Calculated properties

Crystal & Symmetry & Case & Theory & Remark & Result \\
\hline
MoO2Cl2 adsorbed on Si(111), with one CH3 on each top Si atom & - & coverage 0.87 per nm², intact & r2SCAN+rVV10 & not checked against measurements; the gap nearly closes, so it's sensitive to the cell and method & electronic adsorption energy ΔE$_{ads}$, exothermic negative -0.37 eV \\
InGaZnO$_{4}$ in a low-density amorphous state at 4.75 g/cm³ & - & O atom (bonded to 2 In and 1 Ga; 2.73 Å from the defect) at an O vacancy holding two H (charge 0; as two H on metals; the missing O was bonded to 1 In, 1 Ga and 1 Zn; nearest metals Ga at 2.0 Å, Zn at 2.2 Å, In at 2.2 Å, Ga at 3.0 Å and Zn at 3.7 Å) & r2SCAN meta-GGA & such values missed their lab check; a learned potential made the glass; the sign means little, as η is near 1 & electric quadrupole coupling constant C_Q of the O-17 nucleus -5.36 MHz; EFG asymmetry parameter η 0.96 \\
titanium palladium silicide (TiPdSi) & Pnma, No. 62 & r2SCAN structure, axes b < a < c & r2SCAN with spin–orbit coupling + Boltzmann transport with a constant relaxation time & the same calculation in r2SCAN missed its lab check on Hall coefficients for a constant mean free path; a component's sign depends on the scattering that is assumed & ordinary R$_{H}$ at 295 K (H ∥ a, low-field limit, negative if electron-like) -30.8 ×10⁻¹⁰ m³/C; weak-field ordinary Hall coefficient at 295 K with the magnetic field along the b axis 59.5 ×10⁻¹⁰ m³/C; ordinary Hall resistivity per unit field ρ$_{H}$/B at 295 K for weak B along c (negative for electron-like conduction) -12.8 ×10⁻¹⁰ m³/C; direction-averaged ordinary low-field Hall coefficient R$_{H}$ at 295 K (negative for electrons) 5.29 ×10⁻¹⁰ m³/C \\
t-HfO$_{2}$:Gd (P42/nmc) with 6.25% Gd on the cation sublattice and 1.56% charge-compensating V_O on the O sublattice & - & clamped to the polar phase's (111) plane at 0% biaxial strain, in its own lowest orientation, one quasi-random Hf30Gd2O63 cell & r2SCAN+rVV10 & the tetragonal cell is distorted, and is tetragonal only on average & V/N$_{cation}$ 33.42 Å3; mean in-plane stress (tensile positive) 0.3 GPa \\